Calculations on CdZnGe2P4 (I-4) with r²SCAN yield a formation energy of -0.2 eV per atom.